Computed values

[RPBE-D3(0) on r2SCAN+rVV10 geometries] one N atom on a free-standing trigonal-prismatic (1H) WS2 monolayer with one missing S in each face at the closest possible spacing (remark: barely checked against measurements): binding energy at the most stable site (relative to the free atom, positive if bound) = 6.20 eV, adsorption energy vs ½ N2 at the lowest-energy site = -1.17 eV, relative stability vs an adatom on the pristine sheet at the deepest site (negative = more stable) = -4.96 eV
[r2SCAN] nickel monosilicide [Pnma, #62], pair of substitutional Ge on the Si site and off-centre substitutional C on the Ni site, MnP structure, supercell of 96 lattice sites, interatomic distance 3.41 Å, site-to-site distance 3.93 Å, 1 shared host neighbour(s), C bonded to 4 Si and 1 Ni (remark: not checked against measurements; may include binding to the vacancy beside C): binding energy (positive for attraction) = 0.029 eV
[PBEsol on rescaled r2SCAN geometries] iridium [Fm-3m, #225], Mn–Mn solute pair (both atoms on Ir lattice sites), 108-site supercell, pair separation 4.72 Å, ideal site separation 4.72 Å, 2 common host neighbors, antiparallel spins (remark: the same calculation in r2SCAN missed its lab check on indium's pairs in Cu and Ag): binding energy (positive for attraction) = -0.017 eV
[PBEsol on rescaled r2SCAN geometries] cobalt metal [Fm-3m, #225], Mn_Co-C_i pair, 108-site cell, pair distance 3.96 Å, 1 common host neighbour, C with 6 Co neighbours, moments antiparallel (remark: not checked against measurements): binding energy (positive for attraction) = -0.017 eV